Calculated properties

| Formula | Space group | Theory | Remark | Energy relative to the I4/mmm phase [meV/atom] |
|---|---|---|---|---|
| barium magnesium phosphide BaMg₂P₂ | No. 70 | PBEsol+D3(BJ) | doubtful: it includes the strain energy of another functional's geometry | 46.97 |